When BaSrCd<sub>4</sub>N<sub>4</sub> (No. 12) is calculated with GAM, the energy relative to the composition-weighted average of SrCd<sub>2</sub>N<sub>2</sub> and BaCd<sub>2</sub>N<sub>2</sub> in their P-3m1 forms is 9.216 meV/atom.